[a collision-limit estimate on PBE0-D3(BJ)] gas-phase reaction [Re(CO)5]2 → 2 Re(CO)5 (remark: not checked against measurements; the dimer is a loose pair): log10 of the upper limit to the high-pressure-limit rate constant (s⁻¹) at 200 °C = -5.5, log10 of the upper limit to the high-pressure-limit rate constant (s⁻¹) at 300 °C = -0.9, log10 of the upper limit to the high-pressure-limit rate constant (s⁻¹) at 400 °C = 2.4
[transition-state theory on r²SCAN+rVV10] (2×1)-reconstructed Si0.5Ge0.5(100) with each dimer atom capped by one Cl, reaction PCl3 → PCl2* + Cl* (opening one of the surface's Si-Ge bonds), lateral cell area 1.22 nm², under 10 Pa of gas (remark: this method missed its lab check on sticking probabilities; one random arrangement of the alloy): Arrhenius activation energy of the reaction from the adsorbed state at 250 °C = 2.05 eV, log10 of the prefactor of the reaction from the adsorbed state in s⁻¹ at 250 °C = 12.1, log10 of the first-order rate constant for reaction of the adsorbed species, in s⁻¹, at 250 °C = -7.7, lg(k_rev/s⁻¹), T = 250 °C = 3.1, log10(r_fwd / s⁻¹) per site at 250 °C, reverse reaction neglected = -17.5
[PBE0-D3(BJ)/SMD//B3LYP-D4 with no outer waters] aqueous conversion of [Ru(C2H7NO)(H2O)4]³⁺ (octahedral, doublet, ligand bound by 1 alcohol OH and 1 amine N, protonated at coordinated alcohol O) to [Ru(C2H7NO)(H2O)5]³⁺ (octahedral, doublet, ligand bound by 1 amine N, protonated at alcohol O), balanced by liquid water; ligand, in any protonation state: ethanolamine (remark: not checked against measurements): standard Gibbs energy change (ΔG°, 25 °C) = 11.9 kJ/mol
[rev-vdW-DF2] Si(CH3)3/Ru(0001): net Bader charge of the adsorbate = 0.13 e, adsorbate-induced work function change, one adsorbate per 1.02 nm² = -0.80 eV, maximum harmonic vibrational wavenumber of the adsorbate = 3031 cm⁻¹